{"compound": "MgIn2Se4", "space_group": "I-4, No. 82", "method": "PBEsol", "volume [Å³/atom]": 27.9}
{"compound": "Sn3Pb3STe5", "space_group": "Cm", "method": "PET-OMAD-S (machine-learned potential)", "shear modulus (Hill average) [GPa]": 21.62, "Young's modulus (Hill average) [GPa]": 55.17, "Poisson's ratio (Hill average)": 0.276, "longitudinal speed of sound in a polycrystal [km/s]": 3.075, "transverse speed of sound in a polycrystal [km/s]": 1.711, "elastic Debye temperature [K]": 180.8}
{"compound": "PbSnHg2Se4", "space_group": "R3m, No. 160", "method": "PET-OMat-S (machine-learned potential)", "remark": "without LO-TO splitting", "highest zone-center phonon frequency [cm-1]": 141}
{"compound": "CaVS3", "space_group": "Pnma, No. 62", "method": "PBEsol", "volume [Å³/atom]": 18.2}
{"compound": "TiTaMo5", "space_group": "Fmm2, No. 42", "method": "MACE-MPA-0 (machine-learned potential)", "remark": "without LO-TO splitting", "highest zone-center phonon frequency [cm-1]": 230}
{"compound": "Cs2GeCl5Br", "space_group": "I4mm, No. 107", "method": "mBEEF", "formation energy [eV/atom]": -1.60}
{"compound": "GeGaPSe", "space_group": "P3m1, No. 156", "method": "rev-vdW-DF2", "remark": "without LO-TO splitting", "highest zone-center phonon frequency [cm-1]": 354}
{"compound": "HfV2WO10", "space_group": "P4, No. 75", "method": "HSE06", "onset of strong absorption (10 per μm) [eV]": 4.497, "reflectance at 589 nm [%]": 14.02, "refractive index at 589 nm": 2.197, "extinction coefficient at 589 nm": 0.000, "refractive index at 193 nm": 1.875, "extinction coefficient at 193 nm": 1.353}